DFT results

- NaCuO2 [Cmc21]: PBE calculated lowest direct bandgap 1.181 eV